parawollastonite (CaSiO3) [P2_1/c, monoclinic] was studied in r2SCAN + SOC, where its valence spin splitting equals 0.00 meV, its valence spin splitting coefficient α equals 0.00 eV Å, its conduction spin splitting equals 0.00 meV and its conduction spin splitting coefficient α equals 0.00 eV Å.
Within r2SCAN + SOC, orthorhombic NiGeS3 [Amm2, orthorhombic] is found to have a valence spin splitting of 14 meV, a valence spin splitting coefficient α of 0.22 eV Å and a conduction spin splitting of 13 meV.
Within r2SCAN + SOC, triclinic C12H18 [P-1, triclinic] is found to have a valence spin splitting of 0.00 meV, a valence spin splitting coefficient α of 0.00 eV Å, a conduction spin splitting of 0.00 meV and a conduction spin splitting coefficient α of 0.00 eV Å.
Within r2SCAN + SOC, triclinic C18H16Cl2N4O2S2 [P-1, triclinic] is found to have a valence spin splitting of 0.00 meV, a valence spin splitting coefficient α of 0.00 eV Å, a conduction spin splitting of 0.00 meV and a conduction spin splitting coefficient α of 0.00 eV Å.
Within r2SCAN + SOC, orthorhombic Te2I [Pnma, orthorhombic] is found to have a valence spin splitting of 0.00 meV, a valence spin splitting coefficient α of 0.00 eV Å, a conduction spin splitting of 0.00 meV and a conduction spin splitting coefficient α of 0.00 eV Å.
Within r2SCAN + SOC, trigonal CsRb2Sb2Cl9 [P-3m1, trigonal] is found to have a valence spin splitting of 0.00 meV, a valence spin splitting coefficient α of 0.00 eV Å, a conduction spin splitting of 0.00 meV and a conduction spin splitting coefficient α of 0.00 eV Å.
Within r2SCAN + SOC, triclinic BP2H5 [P1, triclinic] is found to have a valence spin splitting of 0.00 meV and a conduction spin splitting of 8 meV.
Within r2SCAN + SOC, trigonal YbBPO5 [P3_221, trigonal] is found to have a valence spin splitting of 2 meV and a conduction spin splitting of 0.00 meV.